Calculations on a (10-10) film of SrAl (about 12 Å thick) with TM yield a work function of 2.76 eV.

With HSE06 hybrid DFT, we obtain for a (111) film of NbW (about 7 Å thick, with V for the outermost Nb) (remark: doubtful) a work function of 4.14 eV.

With DFT (PBEsol), we obtain for the (101) face of MoRh3Zn2 in No. 123 (10.9 Å film) a work function of 4.37 eV.

Calculations on the (001) face of Ag2Cu7 in No. 139 (15.2 Å film) with DFT (PBEsol) yield a work function of 4.52 eV.

With DFT (PBEsol), we obtain for the (111) face of Mg6Ga2N in No. 225 (9.9 Å film) a work function of 3.75 eV.

With r2SCAN meta-GGA, we obtain for the (010) face of Y3Sc7 in No. 12 (7.0 Å film) a work function of 2.89 eV.

With DFT (PBEsol), we obtain for the (110) face of FeCoAl2 in No. 225 (6.0 Å film) a work function of 4.85 eV.

With HSE06 hybrid DFT, we obtain for the point defect P_S (site 2 of 3) in a sheet of ordered SnS1.5Te0.5 (1 in 18) (remark: doubtful) a work function of 5.27 eV.

With rev-vdW-DF2, we obtain for the (001) face of InSn in No. 59 (13.4 Å film) (remark: doubtful) a work function of 4.25 eV.

With r2SCAN meta-GGA, we obtain for the (010) face of Nb2Ni2GeSi in No. 26 (7.1 Å film) a work function of 4.22 eV.

With SCAN+rVV10, we obtain for the (100) face of CaRhGeSi2 in No. 107 (8.3 Å film) a work function of 4.08 eV.

With WC, we obtain for a (001) film of TaPt2 (about 10 Å thick, with Ag for the outermost Pt) a work function of 4.80 eV.